- amorphous Ta2O5 surface at a coverage of 4.7 OH per nm², N atom (in C4H14N2OZr; bonded to 2 C and Zr; accepting an H bond from O) of the adsorbed product of the step O-Zr(NMe2)3* + H2O → O-Zr(NMe2)2(OH)* + HNMe2 (earlier: Zr(NMe2)4 binds at O-H and loses NMe2 as HNMe2), adsorbed at an areal density of 0.79/nm²: PBEsol ΔSCF on r2SCAN+rVV10 geometries (remark: not checked against measurements; one small patch, and a learned potential made the glass; the surface is metastable, as it has a lower form; one NMe2 had taken a further hydrogen beforehand, which the equation doesn't show; the product may have lower forms) ΔE_b(N 1s) vs. gas-phase Zr[N(CH3)2]4 (N bonded to 2 C and Zr) 0.10 eV
- Si4O5N2 on (001) silicon, N atom (bonded to 3 Si at 1.74 to 1.87 Å; 2.6 Å from the defect's centre; 1.9 Å into the amorphous Si4O5N2 from the interface) at a Si dangling bond (backed by three Si, a centre of the Pb family) with added OH (charge 0; 0.7 Å into the Si from the interface) in a stack: r2SCAN ΔSCF on HSE06 geometries (remark: atoms' shifts narrowly missed their lab check; one small model of the interface) N 1s core-level shift with respect to the mean binding energy in the interior of a-Si4O5N2 without the defect 0.16 eV
- fully strained Al0.25Ga0.75N epilayer on GaN(0001), N atom (bonded to 3 Ga at 1.87 to 2.00 Å and 1 Al at 1.94 Å; 3.2 Å from the defect's centre; 1.0 Å into the Al0.25Ga0.75N from the interface at the Ga face (0001) of GaN) at an N vacancy (charge +3; 1.6 Å into the GaN from the interface at the Ga face (0001) of GaN) in a stack: HSE06 ΔSCF (remark: atoms' shifts narrowly missed their lab check; one small model of the interface; the alloy is an ordered stand-in) N 1s core-level shift relative to the same atom in the defect-free structure 1.40 eV
- bare β-Si3N4(0001), N atom (bonded to C and W, and to Si of the surface) of intact adsorbed W(NtBu)2(NMe2)2, coverage 0.67 per nm²: PBEsol ΔSCF on r2SCAN+rVV10 geometries (remark: not checked against measurements; the surface is metastable, as it has a lower form; partly dissociated, with a bond stretched by over 18%; less sure, as electrons probably drifted into a level that the hole pulls down) core-level N 1s binding-energy shift (relative to N bonded to C and W in gaseous W(NtBu)2(NMe2)2) 0.71 eV
- bare Mo(110), N atom (in C2H6N; bonded to 2 C, and to 2 Mo of the surface) of reacted Ta(NMe2)5 (split into C8H24N4Ta (on Mo) and C2H6N (on Mo)), coverage 0.89 per nm²: PBEsol ΔSCF on r2SCAN+rVV10 geometries (remark: not checked against measurements; other products may be lower) core-level N 1s binding-energy shift (relative to N bonded to 2 C and Ta in gaseous Ta(NMe2)5, a mean over 5 such atoms, after adding the adsorbate-free surface's work function) 0.37 eV
- bare GaAs(110) surface, N atom (bonded to 2 C and Zr; one of 2 alike) of intact adsorbed Zr(NMe2)4, adsorbed at an areal density of 0.74/nm²: PBEsol ΔSCF on r2SCAN+rVV10 geometries (remark: not checked against measurements) ΔE_b(N 1s) vs. gas-phase Zr[N(CH3)2]4 (N bonded to 2 C and Zr) 0.31 eV
- Si(100)-(2×1):F with F–Si–Si–F dimers, N atom (in C2H8NSi; bonded to 2 C and Si) of reacted SiH3(NMe2) (split into C2H8FNSi (with F from the slab, with no bond to the surface) and H (on Si)), adsorbed at an areal density of 0.85/nm²: r2SCAN ΔSCF on r2SCAN+rVV10 geometries (remark: not checked against measurements; other products may be lower) core-level N 1s binding-energy shift (relative to N bonded to 2 C and Si in gaseous SiH3(NMe2)) 0.02 eV, initial-state part of the N 1s shift (relative to N bonded to 2 C and Si in gaseous SiH3(NMe2)) 1.23 eV, final-state (screening) part of the N 1s shift (relative to N bonded to 2 C and Si in gaseous SiH3(NMe2)) -1.21 eV
- bare TiN(100) surface, N atom (in C2H6N; bonded to 2 C, and to Ti of the surface) of the adsorbed product of the step Sn(NMe2)4 → Sn(NMe2)3* + NMe2*, adsorbed at an areal density of 0.86/nm²: PBEsol ΔSCF on r2SCAN+rVV10 geometries (remark: not checked against measurements; the product may have lower forms; the hole is probably overscreened in this small cell) N 1s BE shift vs. N bonded to 2 C and Sn in Sn(NMe2)4(g) (WF of adsorbate-free surface added) -2.61 eV
- w-aluminium nitride, nearest-neighbor Be(Al)–Y(Al) pair, charge -1, atom: N with 1 Be at 1.74 Å, 2 Al at 1.83 Å and 1 Y at 2.13 Å, 1.7 Å from the defect: PBEsol ΔSCF on r2SCAN geometries (remark: such values missed their lab check) N 1s binding energy shift with respect to the pristine bulk -1.47 eV
- c-indium sesquioxide, nearest-neighbor Mo(In)–N(O) pair, charge +2, on the In site with 6 O at 2.13 to 2.23 Å, atom: N with 1 Mo at 1.75 Å and 3 In at 2.36 to 2.45 Å, part of the defect: r2SCAN ΔSCF (remark: such values missed their lab check) N 1s core-level binding energy shift relative to substitutional N on the O site in charge state -1 2.64 eV, initial-state N 1s binding-energy shift with respect to the N_O defect with charge -1 2.58 eV, final-state contribution to the N 1s core-level shift relative to N on the O site in charge state -1 0.06 eV
- Ir(111), with a quarter layer of O in fcc hollows (2×2), N atom (in C10H28N5Ta; bonded to 2 C and Ta; N-C 1.32 to 1.47 Å, N-Ta 2.23 Å) of reacted Ta(NMe2)5 (split into C10H28N5Ta (on Ir and O) and 2 × H (on Ir)), coverage 0.98 per nm²: r2SCAN ΔSCF on r2SCAN+rVV10 geometries (remark: not checked against measurements; other products may be lower) core-level N 1s binding-energy shift (relative to N bonded to 2 C and Ta in gaseous Ta(NMe2)5, a mean over 5 such atoms, after adding the adsorbate-free surface's work function) 0.32 eV, initial-state part of the N 1s shift (relative to N bonded to 2 C and Ta in gaseous Ta(NMe2)5, a mean over 5 such atoms, after adding the adsorbate-free surface's work function) 2.55 eV, final-state (screening) part of the N 1s shift (relative to N bonded to 2 C and Ta in gaseous Ta(NMe2)5, a mean over 5 such atoms, after adding the adsorbate-free surface's work function) -2.23 eV
- hydroxylated anatase TiO2(001) at a terminal OH coverage of 4.7 nm⁻², N atom (in C11H24HfN3; bonded to 2 C and Hf; N-C 1.45 Å, N-Hf 2.08 Å) of reacted HfCp(NMe2)3 (turned into C11H24HfN3 (with H from the slab, on O)), adsorbed at an areal density of 0.78/nm²: PBEsol ΔSCF on r2SCAN+rVV10 geometries (remark: not checked against measurements; the real surface's full reconstruction is left out; other products may be lower) N 1s core-level shift (CLS) vs. N bonded to 2 C and Hf in gas-phase CpHf(NMe2)3, averaged over 3 such atoms -0.36 eV